Computed values

amorphous SiO2 bearing 4.1 fluorine atoms per square nanometer, reaction F* + MoOCl4 → MoOFCl4* (bound by one of its O in the place of that F), 1.45 nm² surface unit cell | r2SCAN+rVV10 (remark: not checked against measurements; one patch of a glass that a learned potential made; the slab has a lower form) | reaction energy with the products still adsorbed, referenced to the separated reactants 0.10 eV
Ru (0001), bare, bis(ethylcyclopentadienyl)ruthenium adsorbed on a full inhibitor layer of (3-aminopropyl)triethoxysilane (bound by APTES → SiC9H22NO3* + ½ H2; 1.3 per nm²), less one molecule per cell,, 1.57 nm² surface unit cell, gas-phase pressure of 10 Pa | transition-state theory on optB88-vdW//r2SCAN+rVV10 (remark: not checked against measurements; with estimated vibrations) | log10 of the equilibrium site occupancy (fraction of sites) by the intact molecule at 250 °C, neglecting reactions 0.0
TiN(111) slab with F adatoms filling all the positions that would continue the N sublattice, reaction F* + HfCp(NMe2)3 → NMe2* + Hf(C5H5)F(NMe2)2 (HfCp(NMe2)3 = (cyclopentadienyl)tris(dimethylamido)hafnium), 0.93 nm² surface unit cell, gas-phase pressure of 10 Pa | transition-state theory on r2SCAN+rVV10 (remark: this method missed its lab check on sticking probabilities; a lower path may exist; a structure isn't fully relaxed; crowded by its periodic images) | log10 of the net rate per site in s⁻¹ at 150 °C, ignoring competing reactions -25.7 | log10 of the net rate per site in s⁻¹ at 250 °C, ignoring competing reactions -21.9 | log10 of the net rate per site in s⁻¹ at 350 °C, ignoring competing reactions -19.3 | log10 of the net rate per site in s⁻¹ at 450 °C, ignoring competing reactions -17.4
a-HfO2 (6.7 OH/nm²), reaction HfCl4 → HfCl3* + Cl* at a full inhibitor layer of butyltrihydroxysilane (bound by Si(nBu)(OH)3 + OH* → SiC4H11O3* + H2O; 4.2 per nm²), 1.19 nm² surface unit cell | optB88-vdW//r2SCAN+rVV10 (remark: not checked against measurements; one patch of a glass that a learned potential made; the reference layer relaxed to a lower form) | reaction energy with the products still adsorbed, referenced to the separated reactants 0.03 eV
W (110), bare, reaction C3H4F3S* → C3H4F3* + S* at a full inhibitor layer of CF3C2H4SH (bound by CF3C2H4SH → C3H4SF3* + ½ H2; 6.1 per nm²), 1.48 nm² surface unit cell | transition-state theory on optB88-vdW//r2SCAN+rVV10 (remark: r2SCAN+rVV10 missed its lab check on layers' densities and losses; the top and products are at different molecules of the layer; with estimated vibrations) | forward activation energy from the Arrhenius equation at 250 °C 0.52 eV | decadic logarithm of the rate constant for the forward step in s⁻¹ at 250 °C 8.0 | log₁₀ of the forward reaction rate per surface site (s⁻¹) at 250 °C, back reaction ignored 8.0
bare Cu(111), reaction Ru(dmpd)2 → C14H21Ru* + H* (by C-H scission; Ru(dmpd)2 = bis(2,4-dimethylpentadienyl)ruthenium) at a full inhibitor layer of aniline (bound by aniline → C6H6N* + ½ H2; 5.4 per nm²), 1.48 nm² cell, gas at 10 Pa | transition-state theory on optB88-vdW//r2SCAN+rVV10 (remark: not checked against measurements; a surface atom is drawn up, over an unknown barrier; from a constrained structure, not a true saddle; with estimated vibrations) | common logarithm of the forward reaction rate coefficient (per second, from the adsorbed state) at 250 °C -16.9